NiAs-type BiNi, (10-10) facet, 7.1 Å thick film
functional: PET-OMat-S (machine-learned potential)
surface energy σ: 0.7 J m-2

Pt4GeSi (C2/m, No. 12), (010) facet, 4.0 Å thick film
functional: GGA-PBE
surface energy σ: 1.4 J m-2